monoclinic Y4ZrN5 [C2/m, no. 12]
functional: DFT-r2SCAN
area-weighted mean surface energy from the Wulff construction: 1.22 J/m^2
Wulff area fraction of the main facet family: 67 %
equilibrium morphology flatness: 1.004
crystal elongation from the Wulff construction: 1.01
degree of sphericity of the equilibrium crystal habit: 0.81
formation energy of a 5 nm nanoparticle: -1.815 eV atom⁻¹

CaAl2O4 [P21]
functional: DFT-r2SCAN
remark: with most of the surface rearranged
area-weighted mean surface energy from the Wulff construction: 1.431 J/m^2
equilibrium morphology flatness: 1.16

orthorhombic Cd3BeS4 [Pmn21, no. 31]
functional: r²SCAN+rVV10
area-weighted mean surface energy from the Wulff construction: 0.65 J/m^2
Wulff area fraction of the main facet family: 24 %
equilibrium morphology flatness: 1.02
formation energy of a 5 nm nanoparticle: -0.763 eV atom⁻¹

MgIrB [Pnma]
functional: r²SCAN+rVV10
area-weighted mean surface energy from the Wulff construction: 1.677 J/m^2
Wulff area fraction of the main facet family: 29 %
equilibrium morphology flatness: 1.14
crystal elongation from the Wulff construction: 1.04
degree of sphericity of the equilibrium crystal habit: 0.96
formation energy of a 5 nm nanoparticle: -0.215 eV atom⁻¹